formula & theory & E$_{th}$ for impact ionization by holes [eV] \\
\hline
16-µm-thick wurtzite Al$_{2}$GaInN$_{4}$ drift layer doped at 2×10¹⁵ cm⁻³ & Golden-rule ionisation rates on PBE orbitals with energies corrected to HSE06 & 4.10 \\
10-µm-thick zinc-blende AlN drift layer with a doping concentration of 2×10¹⁵ cm⁻³ & Golden-rule ionisation rates on PBE orbitals with energies corrected to HSE06 & 5.32 \\
20-µm-thick zinc-blende GaN drift layer with a doping concentration of 2×10¹⁵ cm⁻³ & Golden-rule ionisation rates on PBE orbitals with energies corrected to HSE06 & 4.15 \\
10-µm-thick zinc-blende SiC drift layer with a doping concentration of 7×10¹⁵ cm⁻³ & Golden-rule ionisation rates on PBE orbitals with energies corrected to HSE06 & 3.60 \\